Simulation summary

CsCr2P2 [I4/mmm]; DFT-PBEsol; bulk modulus: 40 GPa